Calculated properties

When a Hf1 Ni1 Si3(010) slab (Cmmm, orthorhombic) (10.1 Å film) is calculated with r2SCAN+rVV10, the surface energy σ is 2.07 J m-2.
We ran DFT (PBEsol) on an Al1 In4 P1 Sb4(100) slab (Imm2, orthorhombic) (4.4 Å film) and found that its electron affinity χ is 3.81 eV.
We ran PET-MAD-S 1.6 (machine-learned potential) on Al3 Ga1 In2 N7 Y1 (Cm, monoclinic) and found that its Hill shear modulus is 74.40 GPa, its Young's modulus (Voigt–Reuss–Hill average) is 193.9 GPa, its max. Γ phonon freq. (computed cell) is 762.7 cm⁻¹, its energy relative to the composition-weighted average of In3GaAl3N7 and Y3GaAl3N7 in their Cm forms is 1.897 meV per atom, its VRH Poisson's ratio is 0.303 and its aggregate compressional wave velocity V_P is 7.100 km/s.
When Cu3 Pt1 (P6_3/mmc, hexagonal) is calculated with r2SCAN meta-GGA, the density of electronic states g(E) within roughly 0.4 eV on either side of the Fermi level is 0.371 states/eV per atom.
We ran r2SCAN meta-GGA on an In1 Pd4 Y5(110) slab (P4/mmm, tetragonal) (9.9 Å film) and found that its surface energy σ is 1.09 J m-2.
We ran TPSS on Yb4H4Br3Cl (I4mm) (remark: doubtful: it includes the strain energy of another functional's geometry) and found that its formation energy per atom is -1.57 eV/atom.
We ran DFT (PBEsol) on a selenium substitutional on bromine (SeBr) (next to 2 Lu) in a sheet of Br2 Lu1 S2 Sc1 (1 in 12) and found that its electron affinity χ is 6.28 eV.
When a cobalt substitutional on ruthenium (CoRu) in Ni7 Ru1 (Fm-3m, cubic) (1 in 4) is calculated with r2SCAN meta-GGA, the ΔE_sub is -0.49 eV.
We ran OFR2 on neutral interstitial carbon (C_i) in Co3 Mo4 (Cmmm, orthorhombic) (28-atom cell) and found that its density of electronic states g(E) within roughly 0.4 eV on either side of the Fermi level is 0.963 states/eV per atom.
We ran r2SCAN meta-GGA on a Nb3 Si2(101) slab (P4/mbm, tetragonal) (6.2 Å film) and found that its density of electronic states g(E) within roughly 0.2 eV on either side of the Fermi level is 0.645 states/eV per atom.
We ran optPBE-vdW on an As1 Bi1 Na6(11-20) slab (P-6m2, hexagonal) (13.1 Å film) (remark: doubtful) and found that its electron work function is 3.67 eV.
When a neutral gallium-on-iridium antisite (GaIr) (next to 8 Ga, 5 Ir and 1 Pt) in Ga4 Ir3 Pt1 (P4/mmm, tetragonal) (32-atom cell) is calculated with r2SCAN meta-GGA, the average outward breathing displacement of the defect's nearest neighbours is 0.022 Å and the largest displacement of a host atom is 0.331 Å.
When a (010)-oriented slab of In2 Sc3 Se6 (about 12 Å thick (on the ordered crystal's own axes), with Bi for the outermost In) is calculated with HISS+SOC, the calculated band gap is 0.00 eV.
We ran DFT (PBEsol) on an As1 Ni5(110) slab (C2/m, monoclinic) (12.2 Å film) and found that its density of electronic states g(E) within roughly 0.2 eV on either side of the Fermi level is 1.423 states/eV per atom.
We ran r2SCAN0 on Mo substituting for Sn in L12 Pd3Sn (Pm-3m) (1 in 8) (remark: doubtful) and found that its cell spin magnetic moment is 2 μ_B.
We ran DFT (PBEsol) on Ca3 Ge2 S8 Sr1 (C2, monoclinic) and found that its calculated band gap is 1.94 eV.
When Mg3 S2 Se1 (Cc, monoclinic) is calculated with r2SCAN0, the calculated largest E_g near the Fermi energy is 5.135 eV and the calculated HOMO-LUMO energy gap ΔE_HL is 5.135 eV.
We ran MACE-MPA-0 (machine-learned potential) on a neutral W vacancy (12-fold site) in a sheet of WSTe (36-atom cell, from the pure elements) and found that its defect formation energy is 2.04 eV.
When Cr substituting for Cu in Cu3N (Pm-3m) (1 in 24) is calculated with r2SCAN meta-GGA (remark: doubtful: the moment doesn't fit the electron count, so bands are partly filled on this k-mesh), the cell spin magnetic moment is 4.762 μ_B and the max. atomic spin moment m_s is 3.263 μ_B.
When a neutral Ag vacancy (6-fold site) in SrAg5 (F-43m) (24-atom cell) is calculated with r2SCAN meta-GGA, the density of electronic states g(E) within roughly 0.4 eV on either side of the Fermi level is 0.365 states/eV per atom.
When a tin substitutional on gallium (SnGa) in Ga1 Sb3 Zr2 (P-4m2, tetragonal) (1 in 4) is calculated with DFT (PBEsol), the density of electronic states g(E) within roughly 0.4 eV on either side of the Fermi level is 0.361 states/eV per atom.
When a (110)-oriented slab of Ni3 Sc2 Y1 (about 9 Å thick, with Ti for the outermost Sc) is calculated with DFT (PBEsol), the calculated band gap is 0.00 eV.
When Ga1 Mg1 Pd2 Sr1 (I-4m2, tetragonal) is calculated with r2SCAN meta-GGA, the formation energy per atom is -0.66 eV/atom.
We ran PET-OMAD-S (machine-learned potential) on YScAlIn3Te6 (C2) and found that its B_0 is 34 GPa.